RPBE ΔSCF on r2SCAN+rVV10 geometries predicts that a surface Ti atom (bonded to H and 8 Si; level with the adsorbate-free surface's top heavy atom) beside intact adsorbed SiH(NMe2)3 on clean C54-TiSi2(001) (adsorbate coverage of 0.64 per nm²) (remark: its lab check passed, but had no case like this; the thin slab distorts; the surface is metastable, as it has a lower form) has a Ti 2p3/2 core-level shift with respect to the substrate line of 0.43 eV.
r2SCAN ΔSCF on r2SCAN+rVV10 geometries gives a Ti atom (in I3Ti; bonded to 3 I, and to 2 O of the surface) of the adsorbed product of the step O-H* + TiI4 → O-TiI3* + HI on hydroxylated (001) face of anatase-phase TiO2 bearing 4.7 terminal OH groups per square nanometer (adsorbate coverage of 0.78 per nm²) (remark: its lab check passed, but had no case like this; the real surface's full reconstruction is left out; the product may have lower forms; less sure for a transition metal in a compound) a Ti 2p3/2 core-level shift with respect to the substrate line of -1.15 eV, a Ti 2p3/2 CLS in the initial-state approximation, relative to the substrate peak of -0.81 eV and a ΔBE_final(Ti 2p3/2) vs. substrate peak of -0.34 eV.